According to PBEsol, the band of the O-H stretch of hydrogen-bonded OH bonded to two Hf (one mode per cell) at the reacting site before the step O-H* + MoO2Cl2 → O-MoO2Cl* + HCl on amorphous HfO2 slab bearing 6.7 OH per square nanometer of surface (1.2 nm² surface cell) (remark: such values missed their lab check in r2SCAN+rVV10; one small patch, and a learned potential made the glass) has a harmonic wavenumber of 3331 cm^-1.

According to LAK on r2SCAN geometries, an O atom (neighbours Ga at 1.85 Å (which has 4 O), Ga at 1.93 Å (5 O), Ga at 1.93 Å (5 O); 3.09 Å from the defect) at an O vacancy (charge 0; the missing O was bonded to 3 Ga; nearest metals Ga at 1.6 Å, Ga at 1.7 Å, Ga at 2.3 Å, Ga at 2.9 Å and Ga at 3.1 Å) in In-Ga-O in the amorphous phase (In:Ga at. ratio 1:2) (remark: such values missed their lab check; a learned potential made the glass) has a ¹⁷O C_Q of 4.96 MHz and a η_Q of 0.84.

At the r2SCAN+rVV10 level, La-doped ferroelectric orthorhombic HfO2 (Pca2_1, 12.5% of cation sites) with charge-compensating vacancies on 3.12% of the O sites and the dopants successively filling adjacent cation planes perpendicular to the a axis (free of stress, Hf28La4O62 per cell, coherent 180° polarization switching through the tetragonal (t) phase) (remark: not checked against measurements; the tetragonal structure is distorted; the reversed state isn't stable) shows a barrier to reach the tetragonal phase of 45.2 meV per formula unit.

According to PBEsol, the band of the bend of SnH bonded to three Si (2 modes per cell) at the reacting site before the step H* + H* → H2(g) (at the two atoms of one dimer (Si-H and Sn-H)) on otherwise clean Si(001)-(2×1) surface (2.4 nm² surface cell) (remark: not checked against measurements; rough, from few k-points) has an in-plane IR intensity per cell (x + y) of 790 km/mol.

According to RPBE on rescaled r2SCAN geometries, a free-standing 3.11 nm thick (111) film of cubic iridium in Fm-3m, #225 (slab of 14 atomic layers, ordered N adlayer (7.8 atoms/nm²) on the top surface) has a N(E_F) per atom of the conductor of 1.04 states/(eV atom).

At the HSE06-D3(BJ)//r2SCAN+rVV10 level, the etch step HCl(g) → Cl (on 1 Cu) + H (on 1 O), with the surface's Cu-Cu formed, and Cu-Cu parted (HCl splitting its H-Cl bond, starting over Cu and O) on clean (111) facet of Cu2O (cell area 1.24 nm²) (remark: the surface is metastable, as it has a lower form) shows a calculated band gap of the thin slab before the reaction step, including surface states of 2.05 eV, an E_HOMO − E_vac of the slab before reaction of -5.84 eV, an E_LUMO (slab, before reaction, vs. vacuum) of -3.79 eV and a calculated thin-slab band gap including surface states with the products adsorbed of 1.93 eV.

According to harmonic transition-state theory on r2SCAN+rVV10//rev-vdW-DF2, the reaction Ni(Me-amd)2* + O* → Ni(CH3NC(CH3)NCH2)(Me-amd)* + OH* on Ni(111) (Me-amd: N,N'-dimethylacetamidinate) (remark: the same calculation in rev-vdW-DF2 missed its lab check on barriers; its magnetic state may differ from rev-vdW-DF2's; the barrier may be too low, as DFT didn't follow the whole path) has a 200 °C forward rate constant per site at unit coverages, log10(k/s⁻¹) of 3.8, a 300 °C forward rate constant per site at unit coverages, log10(k/s⁻¹) of 5.5, a 400 °C forward rate constant per site at unit coverages, log10(k/s⁻¹) of 6.7 and a log10 of the backward rate constant in site⁻¹ s⁻¹ at 300 °C and unit coverages of 4.0.

At the r2SCAN+rVV10//rev-vdW-DF2 level, Cu(cod) adsorbed on Al/Cu-terminated θ-CuAl2(101) (cod: 1,5-cyclooctadiene) (remark: the same calculation in rev-vdW-DF2 missed its lab check) shows a formation energy (reference species: Cu(s), CH4(g), H2(g)) of 8.36 eV.